Calculated properties

We ran r²SCAN+rVV10 on the reaction O-AlMe2* + H2O2 → O-AlMe(OOH)* + CH4 (co-reactant's ligand exchange; following O-H* + AlMe3 → O-AlMe2* + CH4; the grafted Al is bonded to one O and one OH of the surface) on α-cristobalite SiO2(101) with 4.9 single silanols per nm² (1.63 nm² cell) and found that its TS bond length of the new Al-O bond is 1.86 Å, its TS bond length of the new H-O bond is 1.32 Å, its TS bond length of the new H-C bond is 1.38 Å, its transition-state O-H bond length, shorter of the two bonds broken is 1.11 Å, its transition-state O-H bond length, longer of the two bonds broken is 1.26 Å and its saddle-point distance R(Al···C) of the bond broken in the reaction is 2.09 Å. We ran r²SCAN+rVV10 on the reaction O-AlMeCl* + H2O2 → O-AlCl(OMe)* + H2O (oxidant's insertion; following O-H* + AlMe2Cl → O-AlMeCl* + CH4; the grafted Al is bonded to one O and two OH of the surface) on hydroxylated α-Al2O3(0001), with 15.3 bridging OH per nm² (1.37 nm² cell) (remark: a structure isn't fully relaxed) and found that its TS bond length of the new Al-O bond is 1.90 Å, its TS bond length of the new C-O bond is 2.25 Å, its TS bond length of the new H-O bond is 2.01 Å, its saddle-point distance R(Al···C) of the bond broken in the reaction is 2.25 Å, its O-O distance at the transition state (a bond that the reaction breaks) is 1.81 Å and its saddle-point distance R(O···H) of the bond broken in the reaction is 0.97 Å.